Simulation summary

InSeS in P21/c, (12-1) facet
functional: r2SCAN+rVV10
surface formation energy: 0.49 J/m^2

MgBeF4 in P3121, (01-12) surface
functional: r2SCAN+rVV10
surface formation energy: 0.46 J/m^2